Calculated properties

r²SCAN+rVV10 gives a Si dangling bond (backed by two Si and one O) near the interface of HfO2 on Si(001) (0.4 Å into the Si from interface 1, the upper (001) face of Si against HfO2, total charge 0, reaction: Si• + H2S → Si-SH + H) (remark: one path at one site in one model; the bonds that change differ from those named; the released atom ends up bonded, not free; not checked against measurements) a transition-state energy, E$_{TS}$, with the bare neutral dangling bond and H$_{2}$S in the gas phase as the energy zero of 0.06 eV and a final-state energy relative to the isolated neutral dangling bond and gas-phase H$_{2}$S of -0.31 eV.